Simulation summary

* Sn₂Hg₂Ag₄SOTe₆ (space group Cm, #8): SevenNet-0 (machine-learned potential) Debye temperature derived from elastic moduli 88.67 K
* lead tin selenide Pb₅Sn₂Se₇ (space group P1̄, #2), antimony at the tin position (SbSn), 1 out of 4: HSE06 (remark: doubtful: it includes the strain energy of another functional's geometry) substitutional energy 0.98 eV
* tantalum nickel sulfide Ta₃NiS₆ (space group P6₃22, #182), manganese at the nickel position (MnNi), 1 out of 4: r2SCAN density of states within about 0.4 eV of the Fermi energy 0.345 states/eV per atom, spin polarization ratio near the Fermi energy 13.22 %, M_tot per cell 9.175 μB, largest atomic spin magnetic moment 4.287 μB
* Yb₄H₄BrCl₃ (space group I4mm, #107): TPSS (remark: doubtful: it includes the strain energy of another functional's geometry) mixing energy relative to YbHCl and YbHBr in the P4/nmm structure 11.05 meV/atom
* cobalt chromium arsenide CoCrAs₂ (space group Pmn2₁, #31), (1 0 0)-oriented surface, d_slab = 5.2 Å: rMS-RPBEl net magnetization 0.98 μ_B/atom
* MgAu₅Al intermetallic (space group P4/mmm, #123), neutral vacancy on the gold sublattice (VAu) (11-fold site), pure-element reservoirs, 28-atom supercell: PBEsol (remark: doubtful) ΔEf 1.00 eV
* Mo₃Ru₂Ni intermetallic (space group P6̄m2, #187), (112̄0)-oriented surface, d_slab = 4.1 Å: HISS work function φ 3.97 eV
* MoSi₇C₈ (space group I4̄m2, #119), neutral vacancy on the carbon sublattice (VC) (next to 1 Mo and 3 Si), pure-element reservoirs, 32-atom supercell: PET-OMat-S (machine-learned potential) ΔEf 1.31 eV
* Hf₂N₂Se (space group P6₃/mmc, #194): HSE06 cell volume per atom 14.9 Å³ per atom
* Ag₃Ca₃As₂Sb (space group P31m, #157), neutral silver antisite on the calcium site (AgCa), pure-element reservoirs, 27-atom supercell: LDA (remark: doubtful: it includes the strain energy of another functional's geometry) ΔEf 3.29 eV
* lanthanum ruthenium platinum phosphide La₂RuPt₃P₄ (space group P4̄m2, #115): r2SCAN density of states within about 0.4 eV of the Fermi energy 0.443 states/eV per atom
* V₃W₆Cr₂ intermetallic (space group C2/m, #12), (1 1 0)-oriented surface, d_slab = 4.2 Å: r2SCAN average nearest-neighbour interatomic distance 2.403 Å, distance between the top and bottom atomic planes of the slab 2.700 Å, smallest interatomic separation 2.299 Å
* strontium gold phosphide SrAuP (space group P6̄m2, #187), (112̄0)-oriented surface, d_slab = 8.5 Å: r2SCAN average nearest-neighbour interatomic distance 2.624 Å, distance between the top and bottom atomic planes of the slab 6.503 Å, smallest interatomic separation 2.371 Å
* ordered Hf₀.₂₅Zr₀.₇₅Se₁.₅Te₀.₅ (space group P3m1, #156), phosphorus at the selenium position (PSe) (site 2 of 6), 1 out of 18: HSE06+D3(BJ) density of states within about 0.4 eV of the Fermi energy 0.083 states/eV per atom
* cesium gadolinium sulfide CsGdS₂ (space group P6₃/mmc, #194), neutral vacancy on the gadolinium sublattice (VGd), 32 atoms per supercell: HSE06 (remark: doubtful: the run may have ended in a false, metastable or unconverged electronic or spin state) M_tot per cell 46 μB
* niobium vanadium oxide NbVO₅ (space group P4/nmm, #129), (1 0 0)-oriented surface, d_slab = 13.5 Å: PBEsol+U (remark: doubtful: it includes the strain energy of another functional's geometry) surface energy per unit area 0.69 J m⁻²